Simulation summary

| crystal | space group | system | theory | remark | result |
|---|---|---|---|---|---|
| hexagonal Sc$_2$Ru$_3$Si | P6$_3$/mmc | (11$\bar{2}$2)-oriented surface | r²SCAN | - | surface energy 2.01 J/m² |
| elpasolite Cs$_2$NaErF$_6$ | - | - | HSE | 4f levels left out | calculated band gap 9.31 eV |